[transition-state theory on r²SCAN+rVV10] clean Ru(0001), reaction Ru(tmm)(CO)3 → Ru(tmm)(CO)2* + CO* (Ru(tmm)(CO)3 = tricarbonyl(trimethylenemethane)ruthenium) at a full inhibitor layer of CF3COOH (bound by CF3COOH → C2O2F3* + ½ H2; 6.3 per nm²), 1.57 nm² supercell, gas pressure 10 Pa (remark: not checked against measurements; a structure isn't fully relaxed; a surface atom is drawn up, over an unknown barrier; from a constrained structure, not a true saddle; its electronic state is in doubt; other bonds change too; the final products' energy is unknown; the inhibitors move aside, over an unknown barrier; the top may be a constrained point on the way into the layer; with estimated vibrations): log10 of the net rate per site in s⁻¹, ignoring competing reactions (150 °C) = -69.1, log10 of the net rate per site in s⁻¹, ignoring competing reactions (250 °C) = -56.1, log10 of the net rate per site in s⁻¹, ignoring competing reactions (350 °C) = -47.3
[CCSD(T)//ωB97X-D3(BJ)] appearance of H⁺ from gaseous MoHCl under electron impact (co-products: MoCl + 2 e⁻) (remark: not checked against measurements): thermochemical threshold energy at 0 K = 16.05 eV
[ωB97M-V/C-PCM//B3LYP-D4] the aqueous cleavage of the Si-O bond of Si(OH)3-OSi(OH)3 (a cluster model of SiO2) by water (helped by H2PO4⁻), 3 further explicit waters, etchant at 1 mol/L, associative path (remark: this method missed its lab check; the change with temperature is unreliable): log10 of the Eyring rate per bond in s⁻¹ (80 °C, 1 mol/L of etchant) = 2.5, log10 of the Eyring rate per bond in s⁻¹ (160 °C, 1 mol/L of etchant) = 3.9
[r2SCAN] rutile tin(IV) oxide (P42/mnm, #136), Al-for-Sn substitution complexed with a Nb-for-Sn substitution, charge state 0 (remark: such values missed their lab check): initial-state O 1s binding-energy shift from the perfect crystal (mean over 2 atoms 1.3 Å from the defect's centre) = 0.23 eV, initial-state O 1s binding-energy shift from the perfect crystal (mean over 2 atoms 2.4 Å from the defect's centre) = -0.35 eV, initial-state O 1s binding-energy shift from the perfect crystal (mean over 2 atoms 2.6 Å from the defect's centre) = 0.29 eV, initial-state O 1s binding-energy shift from the perfect crystal (mean over 2 atoms 3.3 Å from the defect's centre) = -0.47 eV, initial-state O 1s binding-energy shift from the perfect crystal (mean over 2 atoms 3.5 Å from the defect's centre) = 0.03 eV, initial-state O 1s binding-energy shift from the perfect crystal (one atom 4.0 Å from the defect's centre) = 0.02 eV